Calculated properties

Compound	Space group	Case	Method	Remark	Workfunction [eV]
Pt4CuGa	C2/m	(100) surface, 11.0 Å film	r2SCAN+SOC	-	5.6
CuMoO4-III(010) surface	-	14.5 Å thin film	BLYP	not the ground state; doubtful	6.4
RuGa2	Fddd	(001) surface, 10.8 Å film	HSE	-	4.3
Ta2Ru3IrAl2(110) surface	P4mm	10.8 Å thin film	BLYP	-	4.0
MgSc3Ni2(110) surface	P4/mmm	8.9 Å thin film	HSE	-	3.4
CrB-type TiB(100) surface	-	9.8 Å thin film	HSEsol	-	3.9
TaMn(110) surface	Pm-3m	6.4 Å thin film	GGA-PBEsol	-	4.7
V2NiCu(110) surface	P4/mmm	8.8 Å thin film	HSE	-	4.2
UAsS(100) surface	I4/mmm	7.6 Å thin film	GGA-PBEsol	-	4.5
Ti5CrRh4(110) surface	P4/mmm	6.3 Å thin film	r²SCAN	doubtful	4.2
V3B3C(001) surface	Cmcm	5.9 Å thin film	r2SCAN+D3(BJ)	-	4.6
La2RhSe(11-20) surface	R-3m	8.2 Å thin film	HSEsol+SOC	-	3.0
Ba5Sr4	I4/mmm	(100) surface, 7.2 Å film	HSE	-	2.5
RuIr4Co3(110) surface	P4/mmm	7.5 Å thin film	GGA-PBEsol	-	5.3
V2WSi6(001) surface	C222	19.1 Å thin film	HSE	-	4.2
BaCaSb	P4/nmm	(001) surface, 17.6 Å film	optB86b-vdW	-	2.5
WCoNi2Si5(11-20) surface	P3m1	7.5 Å thin film	r²SCAN	-	4.9
VW8(110) surface	I4/mmm	6.6 Å thin film	HSE	-	4.9
Ca2Pd6As3	P-62m	(10-10) surface, 6.3 Å film	GGA-PBEsol	-	3.8
Pt3Pd2	-	(110)-cut slab, ~8 Å thick ({100} of the parent cubic lattice)	HSE	-	5.4
Pt5NiGeSi2(100) surface	I-4m2	5.8 Å thin film	HSE	doubtful: the cell's symmetry or starting geometry may have kept it from a lower structure	5.0
ThSe	-	(110)-cut slab, approximately 10 Å thick, with La on the outermost Th sites	v2-sregTM	-	1.9
PtPd3Ag2(100) surface	P21/m	7.9 Å thin film	EV93	-	4.4
V5GaAl2(100) surface	I4/mmm	7.3 Å thin film	HSE	-	4.5